Simulation summary

Compound  Symmetry  Theory  Result
Sr2Ge2Bi  Cmmm  r2SCAN+rVV10  nearest-neighbour Ge–Ge distance 2.54 Å; shortest Ge–Bi distance 3.02 Å; shortest Sr–Ge distance 3.28 Å
Cs2Gd7SiCl18  R-3  r2SCAN+rVV10  shortest Gd–Cl distance 2.67 Å; shortest Gd–Si distance 2.81 Å; shortest Cs–Cl distance 3.68 Å
Cs2NaAmF6  Fm-3m  DFT-r2SCAN  shortest Am–F distance 2.28 Å; shortest Na–F distance 2.31 Å; shortest Cs–F distance 3.24 Å
K3NaTe2  Ibam  r2SCAN+rVV10  shortest Na–Te distance 3.18 Å; shortest K–Te distance 3.38 Å